With r²SCAN+rVV10, we obtain for Cu₂CdSnTeSe₃ (Cm, no. 8) a computed fundamental gap including spin–orbit effects of 0.00 eV.
With r²SCAN, we obtain for Pu₃Si₂ (P2₁/c, no. 14) a computed fundamental gap including spin–orbit effects of 0.00 eV.